Simulation summary

Crystal	Case	Theory	Remark	Stable charge state across the a-ZrO₂ band gap [e]
V_O with 2 added F near the a-ZrO₂/a-SiO₂ interface	0.3 Å into the a-ZrO₂ from interface 1	HISS	one site in one model; shallow levels aren't counted	0.00